First-principles data

Compound	Space group	Case	Theory	Remark	Surface energy [J/m2]
Co2Pt3Cu (110)	#123	t_film = 7.6 Å	EAM (force field)	-	2.53
B1 neptunium antimonide (001)	-	t_film = 15.3 Å	PBEsol+D3(BJ)-ATM	doubtful: it includes the strain energy of another functional's geometry	1.31
tantalum diboride (TaB2)	#141	(110) surface plane, t_film = 11.2 Å	DFT-r2SCAN	-	1.76
K2PtSb2	Cmcm	(010) surface, 14.5 Å film	PET-MAD-S 1.6 (machine-learned potential)	-	0.24
PdCuSn2 (11-20)	#164	t_film = 6.1 Å	r2SCAN+SOC	doubtful: it includes the strain energy of another functional's geometry	0.99
CsNaPH (11-20)	#156	t_film = 20.3 Å	MACE-MPA-0 (machine-learned potential)	-	0.29
magnesium silicide (Mg2Si)	#129	(100) surface plane, t_film = 10.3 Å	DFT-HSE06	doubtful: it includes the strain energy of another functional's geometry	0.82
NbCoP	P-62m	(10-10) surface, 10.4 Å film	DFT-r2SCAN	-	2.66
strontium arsenide (Sr3As2)	#71	(010) surface plane, t_film = 8.9 Å	PET-OMAD-S (machine-learned potential)	-	0.38
Mg2YAg	F-43m	(110) surface, 7.4 Å film	SevenNet-0 (machine-learned potential)	-	0.59
VAl5 (10-10)	#182	t_film = 8.4 Å	DFT-HSE06	doubtful: it includes the strain energy of another functional's geometry	1.52
MgLuAlO4	R3m	(11-20) surface, 8.4 Å film	SevenNet-l3i5 (machine-learned potential)	-	1.14
SrMgLaIn (110)	#216	t_film = 5.6 Å	DFT-HSE06	doubtful: it includes the strain energy of another functional's geometry	0.57
HgZn2S2Te (100)	#44	t_film = 4.0 Å	DFT-PBEsol	-	0.25
InAl2Sb3	Cc	(010) surface, 6.7 Å film	MACE-MPA-0 (machine-learned potential)	-	0.43
Nb2CoAl3 (10-10)	#194	t_film = 4.4 Å	WC	doubtful: it includes the strain energy of another functional's geometry	2.30
Mg5Bi	R32	(10-10) surface, 6.4 Å film	DFT-r2SCAN	-	0.57
TiV2WN2 (010)	#44	t_film = 8.4 Å	MACE-MPA-0 (machine-learned potential)	-	1.85
Ba2YS3	C2/m	(010) surface, 6.3 Å film	DFT-HSE06	doubtful: it includes the strain energy of another functional's geometry	0.89
ScZr3In3 (0001)	#176	t_film = 4.9 Å	r2SCAN+rVV10	-	1.39
ZrFeNiSi2 (100)	#119	t_film = 3.7 Å	DFT-r2SCAN	-	2.35
MgHg2Zn2Te5	I-4m2	(100) surface, 4.5 Å film	DFT-PBEsol	-	0.22
Zr4AgZn	P4/mmm	(110) surface, 6.9 Å film	DFT-r2SCAN	-	1.79
SrRhGe3 (100)	#107	t_film = 4.4 Å	PET-OMat-S (machine-learned potential)	-	0.75
Ag3Cu (100)	#129	t_film = 8.5 Å	mBEEF	doubtful: it includes the strain energy of another functional's geometry	0.92
GaAl2N3	P31m	(10-10) surface, 9.4 Å film	DFT-HSE06	doubtful: it includes the strain energy of another functional's geometry	2.16
La3RhSe2 (100)	#139	t_film = 8.5 Å	DFT-r2SCAN	-	0.93
ferrous pyrophosphate (Fe2P2O7)	#12	(010) surface plane, t_film = 8.0 Å	r2SCAN+rVV10	doubtful: the cells may differ in a second way, such as a distortion that only some of them made, so their differences needn't come from the stated change	0.56
BaPdO3 (10-10)	#186	t_film = 19.6 Å	DFT-PBEsol	-	0.49
Sc2CoAs (110)	#38	t_film = 7.8 Å	PET-OMat-S (machine-learned potential)	-	1.05
MgVO3 (010)	#63	t_film = 5.1 Å	PET-OMat-S+D3(BJ) (machine-learned potential)	-	1.00
NbIr4Al5 (110)	#123	t_film = 4.2 Å	PET-OMat-S (machine-learned potential)	-	1.89